Crystal	Functional	P type limit above valence band [eV]	N type limit below conduction band [eV]
Ruddlesden–Popper Ba3Zr2O7	r2SCAN with HSE06 band edges	0.99	-0.44